Relaxed structures from a DFT study of RhCl(CO)2 adsorbed on Si-terminated MnP-type RhSi(011) (axes b < a < c) precovered with 12.6 Si per nm²

They can include metastable forms and reference structures, such as a clean host or a free molecule. Learned potentials proposed many of the starting structures, and made any amorphous part.

A slab (C2ClO2Rh49Si68), relaxed in rev-vdW-DF2 with the first 48 atoms held:
122
Lattice="13.2151 0 0 -5.5688 11.9845 0 0 0 25" pbc="T T F"
Si 12.645 1.027 6
Si 5.431 1.414 6
Si 7.949 4.023 6
Si 0.735 4.41 6
Si 3.253 7.019 6
Si 9.255 7.406 6
Si -1.443 10.016 6
Si 4.559 10.403 6
Rh 10.353 0.718 6.726
Rh 1.421 2.201 6.726
Rh 5.657 3.714 6.726
Rh 9.94 5.197 6.726
Rh 0.961 6.71 6.726
Rh 5.244 8.194 6.726
Rh -3.735 9.707 6.726
Rh 0.548 11.19 6.726
Rh 3.475 0.243 6.992
Rh 7.711 1.756 6.992
Rh -1.221 3.239 6.992
Rh 3.015 4.752 6.992
Rh 7.298 6.235 6.992
Rh -1.681 7.748 6.992
Rh 2.602 9.231 6.992
Rh 6.838 10.744 6.992
Si 3.701 2.543 7.718
Si 9.702 2.93 7.718
Si -0.995 5.539 7.718
Si 5.006 5.926 7.718
Si 7.524 8.535 7.718
Si 0.31 8.922 7.718
Si 2.828 11.531 7.718
Si -4.386 11.918 7.718
Si 0.161 2.173 8.795
Si 6.162 2.559 8.795
Si 8.68 5.169 8.795
Si 1.466 5.556 8.795
Si 3.984 8.165 8.795
Si -3.23 8.552 8.795
Si -0.712 11.161 8.795
Si 5.289 11.548 8.795
Rh 6.848 0.35 9.521
Rh 11.084 1.863 9.521
Rh 2.152 3.346 9.521
Rh 6.388 4.859 9.521
Rh -2.544 6.343 9.521
Rh 1.692 7.856 9.521
Rh 5.975 9.339 9.521
Rh -3.004 10.852 9.521
Rh 4.208 1.397 9.781
Rh 8.446 2.925 9.823
Rh -0.471 4.41 9.779
Rh 3.768 5.925 9.786
Rh 8.058 7.399 9.785
Rh -0.946 8.901 9.787
Rh 3.34 10.383 9.773
Rh 7.586 11.926 9.754
Si 9.095 0.7 10.536
Si 1.928 1.099 10.527
Si 4.441 3.681 10.526
Si 10.447 4.093 10.474
Si -0.277 6.702 10.539
Si 5.809 7.05 10.478
Si 8.249 9.712 10.46
Si 1.067 10.066 10.48
Si 4.744 9.375 11.543
Si 5.601 0.412 11.591
Si 11.622 0.778 11.558
Si 0.952 3.385 11.606
Si 9.435 6.36 11.626
Si 2.226 6.776 11.556
Si -2.481 9.731 11.586
Si 6.916 3.786 11.675
Rh 6.777 10.61 12.236
Rh 3.284 0.047 12.293
Rh -1.373 3.085 12.263
Rh 2.918 4.591 12.306
Rh 7.598 1.541 12.415
Rh 7.156 6.102 12.419
Rh -1.775 7.541 12.407
Rh 2.481 9.062 12.381
Rh 4.5 7.06 12.509
Rh 8.744 8.551 12.525
Rh -0.225 10.075 12.464
Rh 0.671 1.141 12.632
Rh 9.188 4.044 12.555
Rh 4.1 11.525 12.618
Rh 4.911 2.595 12.653
Rh 0.282 5.577 12.668
Si 6.404 8.379 13.241
Si -4.148 10.855 13.25
Si 1.725 11.253 13.25
Si 5.191 4.837 13.322
Si -2.067 5.315 13.299
Si 0.525 7.94 13.305
Si 9.999 1.805 13.386
Si 2.497 2.516 13.628
Si 2.051 5.477 14.314
Si -0.845 2.088 14.373
Si 5.595 10.356 14.386
Si 3.152 7.644 14.484
Si 6.614 1.299 14.593
Si -1.939 11.28 14.596
Si 3.267 9.995 14.739
Si 7.63 6.778 14.841
Si 7.364 11.826 14.776
Si 4.28 1.526 14.917
Si -0.275 4.301 14.871
Si 9.018 4.868 14.862
Si -1.994 7.722 14.881
Si 8.557 2.58 15.04
Si 5.242 6.448 15.012
Si 9.067 8.618 14.995
Si -0.329 9.506 15.03
Si -2.11 5.519 15.834
Si 1.437 11.081 15.83
Si -3.981 10.792 15.871
Rh 1.784 3.801 15.974
Cl 4.438 2.542 16.815
C 1.198 2.329 17.157
C 1.802 5.195 17.258
O 0.762 1.657 17.98
O 1.773 6.094 17.977

A slab (C2ClO2Rh49Si68), relaxed in rev-vdW-DF2 with the first 48 atoms held:
122
Lattice="13.2151 0 0 -5.5688 11.9845 0 0 0 25" pbc="T T F"
Si 12.645 1.027 6
Si 5.431 1.414 6
Si 7.949 4.023 6
Si 0.735 4.41 6
Si 3.253 7.019 6
Si 9.255 7.406 6
Si -1.443 10.016 6
Si 4.559 10.403 6
Rh 10.353 0.718 6.726
Rh 1.421 2.201 6.726
Rh 5.657 3.714 6.726
Rh 9.94 5.197 6.726
Rh 0.961 6.71 6.726
Rh 5.244 8.194 6.726
Rh -3.735 9.707 6.726
Rh 0.548 11.19 6.726
Rh 3.475 0.243 6.992
Rh 7.711 1.756 6.992
Rh -1.221 3.239 6.992
Rh 3.015 4.752 6.992
Rh 7.298 6.235 6.992
Rh -1.681 7.748 6.992
Rh 2.602 9.231 6.992
Rh 6.838 10.744 6.992
Si 3.701 2.543 7.718
Si 9.702 2.93 7.718
Si -0.995 5.539 7.718
Si 5.006 5.926 7.718
Si 7.524 8.535 7.718
Si 0.31 8.922 7.718
Si 2.828 11.531 7.718
Si -4.386 11.918 7.718
Si 0.161 2.173 8.795
Si 6.162 2.559 8.795
Si 8.68 5.169 8.795
Si 1.466 5.556 8.795
Si 3.984 8.165 8.795
Si -3.23 8.552 8.795
Si -0.712 11.161 8.795
Si 5.289 11.548 8.795
Rh 6.848 0.35 9.521
Rh 11.084 1.863 9.521
Rh 2.152 3.346 9.521
Rh 6.388 4.859 9.521
Rh -2.544 6.343 9.521
Rh 1.692 7.856 9.521
Rh 5.975 9.339 9.521
Rh -3.004 10.852 9.521
Rh 4.211 1.393 9.78
Rh 8.443 2.921 9.82
Rh -0.466 4.41 9.803
Rh 3.766 5.918 9.814
Rh 8.051 7.397 9.776
Rh -0.948 8.906 9.789
Rh 3.333 10.383 9.768
Rh 7.592 11.941 9.769
Si 8.258 9.718 10.433
Si 9.098 0.699 10.541
Si 1.942 1.081 10.54
Si 4.43 3.688 10.519
Si 10.456 4.08 10.48
Si -0.28 6.709 10.532
Si 5.806 7.049 10.476
Si 1.057 10.069 10.483
Si 2.225 6.76 11.548
Si 4.725 9.371 11.53
Si 5.62 0.396 11.589
Si 11.628 0.795 11.607
Si 0.93 3.361 11.595
Si 9.403 6.365 11.589
Si -2.484 9.759 11.597
Si 6.902 3.785 11.662
Rh 6.744 10.571 12.165
Rh -1.406 3.094 12.343
Rh 3.326 0.12 12.418
Rh 2.904 4.582 12.436
Rh 7.141 6.113 12.428
Rh -1.781 7.528 12.387
Rh 2.469 9.066 12.364
Rh 7.604 1.536 12.453
Rh 9.144 4.057 12.513
Rh 4.49 7.061 12.506
Rh 8.739 8.545 12.493
Rh -0.238 10.057 12.495
Rh 0.659 1.111 12.627
Rh 4.953 2.591 12.592
Rh 4.101 11.523 12.634
Rh 0.253 5.535 12.673
Si 6.413 8.397 13.242
Si 9.98 1.842 13.303
Si 5.203 4.833 13.331
Si -2.176 5.349 13.254
Si 0.524 7.921 13.275
Si -4.171 10.83 13.269
Si 1.717 11.249 13.274
Si 2.643 2.407 13.426
Si 1.944 5.715 14.302
Si 5.656 10.486 14.347
Si 3.182 7.753 14.45
Si -0.585 3.967 14.453
Si -1.88 10.953 14.563
Si 6.622 1.254 14.663
Si 4.266 1.198 14.769
Si 3.33 10.081 14.759
Si 8.943 4.774 14.865
Si 7.598 6.692 14.862
Si -1.976 7.551 14.881
Si 9.088 8.47 14.938
Si 7.506 11.845 14.922
Si 0.666 2.05 14.966
Si 5.222 6.482 14.995
Si 8.603 2.479 15.069
Si -0.24 9.303 15.085
Si -2.127 5.308 15.767
Si -3.896 10.586 15.886
Si 1.447 11.039 15.863
Rh 2.793 2.507 16.092
Cl 1.903 5.058 16.37
C 4.462 3.122 16.805
O 5.42 3.5 17.322
C 2.068 1.656 17.663
O 1.727 1.058 18.584

A slab (C2ClO2Rh49Si68), relaxed in rev-vdW-DF2 with the first 48 atoms held:
122
Lattice="13.2151 0 0 -5.5688 11.9845 0 0 0 25" pbc="T T F"
Si 12.645 1.027 6
Si 5.431 1.414 6
Si 7.949 4.023 6
Si 0.735 4.41 6
Si 3.253 7.019 6
Si 9.255 7.406 6
Si -1.443 10.016 6
Si 4.559 10.403 6
Rh 10.353 0.718 6.726
Rh 1.421 2.201 6.726
Rh 5.657 3.714 6.726
Rh 9.94 5.197 6.726
Rh 0.961 6.71 6.726
Rh 5.244 8.194 6.726
Rh -3.735 9.707 6.726
Rh 0.548 11.19 6.726
Rh 3.475 0.243 6.992
Rh 7.711 1.756 6.992
Rh -1.221 3.239 6.992
Rh 3.015 4.752 6.992
Rh 7.298 6.235 6.992
Rh -1.681 7.748 6.992
Rh 2.602 9.231 6.992
Rh 6.838 10.744 6.992
Si 3.701 2.543 7.718
Si 9.702 2.93 7.718
Si -0.995 5.539 7.718
Si 5.006 5.926 7.718
Si 7.524 8.535 7.718
Si 0.31 8.922 7.718
Si 2.828 11.531 7.718
Si -4.386 11.918 7.718
Si 0.161 2.173 8.795
Si 6.162 2.559 8.795
Si 8.68 5.169 8.795
Si 1.466 5.556 8.795
Si 3.984 8.165 8.795
Si -3.23 8.552 8.795
Si -0.712 11.161 8.795
Si 5.289 11.548 8.795
Rh 6.848 0.35 9.521
Rh 11.084 1.863 9.521
Rh 2.152 3.346 9.521
Rh 6.388 4.859 9.521
Rh -2.544 6.343 9.521
Rh 1.692 7.856 9.521
Rh 5.975 9.339 9.521
Rh -3.004 10.852 9.521
Rh 4.21 1.395 9.778
Rh 8.452 2.923 9.807
Rh -0.477 4.404 9.798
Rh 3.766 5.919 9.827
Rh 8.053 7.398 9.794
Rh -0.954 8.903 9.777
Rh 3.349 10.395 9.754
Rh 7.587 11.936 9.758
Si 8.243 9.722 10.45
Si 1.058 10.075 10.45
Si 9.106 0.702 10.55
Si 1.934 1.077 10.526
Si 4.455 3.685 10.509
Si 10.451 4.085 10.489
Si -0.288 6.712 10.524
Si 5.798 7.049 10.523
Si 5.613 0.382 11.575
Si 11.615 0.809 11.58
Si 0.919 3.379 11.588
Si 9.44 6.371 11.627
Si 2.236 6.731 11.574
Si 4.756 9.391 11.552
Si -2.477 9.742 11.6
Si 6.94 3.803 11.653
Rh 2.464 9.074 12.23
Rh 6.776 10.615 12.222
Rh 3.315 0.091 12.374
Rh 7.624 1.551 12.401
Rh -1.354 3.097 12.377
Rh 2.906 4.519 12.384
Rh -1.772 7.537 12.402
Rh -0.223 10.047 12.444
Rh 9.19 4.059 12.547
Rh 7.145 6.135 12.458
Rh 8.741 8.553 12.492
Rh 4.965 2.549 12.586
Rh 0.295 5.591 12.613
Rh 4.475 7.084 12.603
Rh 0.671 1.127 12.651
Rh 4.103 11.538 12.658
Si 1.696 11.28 13.232
Si 5.226 4.807 13.268
Si -2.075 5.339 13.332
Si 0.568 7.927 13.34
Si 6.424 8.384 13.277
Si -4.155 10.831 13.259
Si 9.977 1.823 13.407
Si 2.638 2.334 13.36
Si -0.743 2.111 14.437
Si 1.864 5.194 14.429
Si 2.93 7.917 14.367
Si 5.627 10.369 14.388
Si 6.429 1.427 14.534
Si -1.95 11.179 14.618
Si 8.931 4.892 14.835
Si 3.276 10.212 14.756
Si 7.376 11.838 14.805
Si -0.343 4.363 14.941
Si -2.089 7.706 14.854
Si 4.082 1.479 15.026
Si 8.453 2.599 14.992
Si 5.017 6.222 15.037
Si 7.4 6.702 14.974
Si 8.92 8.532 14.989
Si -0.376 9.438 15.039
Si -4.013 10.714 15.845
Si 1.314 11.174 15.751
Si -2.211 5.557 15.894
Rh 2.988 6.38 16.266
Cl 0.655 6.838 17.042
C 3.212 4.75 17.291
C 3.683 7.749 17.453
O 3.387 3.779 17.876
O 4.057 8.589 18.136

A slab (C2ClO2Rh49Si68), relaxed in rev-vdW-DF2 with the first 48 atoms held:
122
Lattice="13.2151 0 0 -5.5688 11.9845 0 0 0 25" pbc="T T F"
Si 12.645 1.027 6
Si 5.431 1.414 6
Si 7.949 4.023 6
Si 0.735 4.41 6
Si 3.253 7.019 6
Si 9.255 7.406 6
Si -1.443 10.016 6
Si 4.559 10.403 6
Rh 10.353 0.718 6.726
Rh 1.421 2.201 6.726
Rh 5.657 3.714 6.726
Rh 9.94 5.197 6.726
Rh 0.961 6.71 6.726
Rh 5.244 8.194 6.726
Rh -3.735 9.707 6.726
Rh 0.548 11.19 6.726
Rh 3.475 0.243 6.992
Rh 7.711 1.756 6.992
Rh -1.221 3.239 6.992
Rh 3.015 4.752 6.992
Rh 7.298 6.235 6.992
Rh -1.681 7.748 6.992
Rh 2.602 9.231 6.992
Rh 6.838 10.744 6.992
Si 3.701 2.543 7.718
Si 9.702 2.93 7.718
Si -0.995 5.539 7.718
Si 5.006 5.926 7.718
Si 7.524 8.535 7.718
Si 0.31 8.922 7.718
Si 2.828 11.531 7.718
Si -4.386 11.918 7.718
Si 0.161 2.173 8.795
Si 6.162 2.559 8.795
Si 8.68 5.169 8.795
Si 1.466 5.556 8.795
Si 3.984 8.165 8.795
Si -3.23 8.552 8.795
Si -0.712 11.161 8.795
Si 5.289 11.548 8.795
Rh 6.848 0.35 9.521
Rh 11.084 1.863 9.521
Rh 2.152 3.346 9.521
Rh 6.388 4.859 9.521
Rh -2.544 6.343 9.521
Rh 1.692 7.856 9.521
Rh 5.975 9.339 9.521
Rh -3.004 10.852 9.521
Rh 4.209 1.395 9.78
Rh 8.451 2.92 9.81
Rh -0.473 4.406 9.79
Rh 3.762 5.913 9.827
Rh 8.053 7.399 9.789
Rh -0.953 8.906 9.773
Rh 3.349 10.393 9.758
Rh 7.586 11.934 9.754
Si 8.243 9.722 10.446
Si 1.06 10.078 10.445
Si 1.933 1.074 10.534
Si 4.453 3.683 10.523
Si 10.452 4.082 10.485
Si -0.286 6.713 10.508
Si 5.794 7.051 10.519
Si 9.104 0.701 10.555
Si 5.616 0.39 11.58
Si 11.614 0.804 11.578
Si 0.928 3.375 11.587
Si 9.433 6.363 11.618
Si 2.24 6.721 11.572
Si 4.756 9.387 11.556
Si -2.478 9.746 11.595
Si 6.932 3.793 11.657
Rh 2.456 9.057 12.236
Rh 6.781 10.614 12.221
Rh -1.347 3.101 12.346
Rh 3.316 0.092 12.386
Rh 7.624 1.55 12.415
Rh 2.906 4.524 12.411
Rh 7.143 6.12 12.424
Rh -1.773 7.535 12.381
Rh -0.224 10.047 12.434
Rh 9.19 4.051 12.547
Rh 8.742 8.546 12.484
Rh 4.965 2.557 12.606
Rh 0.289 5.583 12.592
Rh 4.484 7.091 12.597
Rh 0.67 1.125 12.657
Rh 4.101 11.53 12.656
Si -4.15 10.822 13.249
Si 1.703 11.271 13.237
Si 5.237 4.827 13.299
Si -2.083 5.335 13.301
Si 0.545 7.922 13.305
Si 6.433 8.371 13.281
Si 9.985 1.811 13.437
Si 2.632 2.333 13.37
Si -0.858 2.055 14.432
Si 1.811 5.172 14.448
Si 2.937 7.907 14.359
Si 5.621 10.338 14.388
Si 6.423 1.422 14.541
Si -1.972 11.191 14.636
Si 8.913 4.886 14.826
Si -2.083 7.707 14.828
Si 3.278 10.192 14.791
Si 7.372 11.805 14.775
Si -0.393 4.298 14.862
Si 7.394 6.703 14.948
Si 4.079 1.484 15.036
Si 8.44 2.594 15.005
Si 8.926 8.521 14.984
Si -0.379 9.471 14.991
Si 5.002 6.292 15.079
Si -2.213 5.545 15.847
Si -4.028 10.7 15.845
Si 1.313 11.176 15.756
Rh 2.871 6.326 16.229
C 3.302 4.734 17.23
C 1.29 6.999 17.204
Cl 4.69 7.805 17.2
O 3.577 3.77 17.789
O 0.419 7.406 17.829

A slab (C2ClO2Rh49Si68), relaxed in rev-vdW-DF2 with the first 48 atoms held:
122
Lattice="13.2151 0 0 -5.5688 11.9845 0 0 0 25" pbc="T T F"
Si 12.645 1.027 6
Si 5.431 1.414 6
Si 7.949 4.023 6
Si 0.735 4.41 6
Si 3.253 7.019 6
Si 9.255 7.406 6
Si -1.443 10.016 6
Si 4.559 10.403 6
Rh 10.353 0.718 6.726
Rh 1.421 2.201 6.726
Rh 5.657 3.714 6.726
Rh 9.94 5.197 6.726
Rh 0.961 6.71 6.726
Rh 5.244 8.194 6.726
Rh -3.735 9.707 6.726
Rh 0.548 11.19 6.726
Rh 3.475 0.243 6.992
Rh 7.711 1.756 6.992
Rh -1.221 3.239 6.992
Rh 3.015 4.752 6.992
Rh 7.298 6.235 6.992
Rh -1.681 7.748 6.992
Rh 2.602 9.231 6.992
Rh 6.838 10.744 6.992
Si 3.701 2.543 7.718
Si 9.702 2.93 7.718
Si -0.995 5.539 7.718
Si 5.006 5.926 7.718
Si 7.524 8.535 7.718
Si 0.31 8.922 7.718
Si 2.828 11.531 7.718
Si -4.386 11.918 7.718
Si 0.161 2.173 8.795
Si 6.162 2.559 8.795
Si 8.68 5.169 8.795
Si 1.466 5.556 8.795
Si 3.984 8.165 8.795
Si -3.23 8.552 8.795
Si -0.712 11.161 8.795
Si 5.289 11.548 8.795
Rh 6.848 0.35 9.521
Rh 11.084 1.863 9.521
Rh 2.152 3.346 9.521
Rh 6.388 4.859 9.521
Rh -2.544 6.343 9.521
Rh 1.692 7.856 9.521
Rh 5.975 9.339 9.521
Rh -3.004 10.852 9.521
Rh 4.213 1.401 9.781
Rh 8.451 2.924 9.808
Rh -0.476 4.398 9.785
Rh 3.764 5.918 9.842
Rh 8.053 7.398 9.793
Rh -0.954 8.896 9.775
Rh 3.35 10.397 9.75
Rh 7.587 11.935 9.755
Si 8.243 9.719 10.45
Si 1.06 10.074 10.438
Si 9.104 0.703 10.549
Si 1.931 1.084 10.516
Si 4.447 3.689 10.523
Si 10.453 4.087 10.482
Si -0.284 6.697 10.536
Si 5.8 7.05 10.524
Si 4.753 9.394 11.549
Si 5.62 0.382 11.575
Si 11.613 0.808 11.575
Si 0.932 3.395 11.593
Si 9.439 6.372 11.623
Si 2.231 6.72 11.588
Si -2.481 9.722 11.592
Si 6.937 3.807 11.656
Rh 2.463 9.077 12.216
Rh 6.776 10.615 12.215
Rh 3.311 0.068 12.335
Rh 7.627 1.558 12.41
Rh -1.351 3.098 12.353
Rh -1.77 7.535 12.402
Rh -0.222 10.035 12.431
Rh 9.193 4.062 12.545
Rh 2.906 4.524 12.458
Rh 7.144 6.133 12.454
Rh 8.736 8.55 12.499
Rh 0.669 1.122 12.64
Rh 4.972 2.554 12.595
Rh 0.302 5.593 12.634
Rh 4.472 7.091 12.6
Rh 4.106 11.548 12.658
Si 1.698 11.28 13.222
Si 2.649 2.292 13.319
Si 5.222 4.817 13.286
Si -2.074 5.339 13.319
Si 0.573 7.928 13.333
Si 6.412 8.394 13.275
Si -4.16 10.831 13.252
Si 9.986 1.831 13.413
Si -0.743 2.127 14.427
Si 2.936 7.963 14.368
Si 5.63 10.384 14.387
Si 6.424 1.43 14.538
Si 1.92 5.123 14.564
Si -1.969 11.201 14.605
Si 8.913 4.902 14.818
Si -2.086 7.726 14.843
Si 3.283 10.25 14.768
Si 7.377 11.857 14.8
Si -0.37 4.388 14.91
Si 4.071 1.491 15.007
Si 8.45 2.605 14.991
Si 5.046 6.291 15.022
Si 7.423 6.742 14.968
Si 8.934 8.565 14.996
Si -0.385 9.489 14.985
Si 1.308 11.2 15.744
Si -2.232 5.572 15.877
Si -4.017 10.746 15.851
Rh 2.979 6.579 16.287
Cl 2.852 3.978 16.443
C 1.271 6.944 17.153
C 4.079 7.564 17.511
O 0.332 7.272 17.726
O 4.73 8.238 18.18
